K5AgS3 (P-62m) (+0.5% biaxial strain in the (0001) plane) was studied in PET-OMat-S (machine-learned potential), where its V/N equals 34.2 Å³ per atom.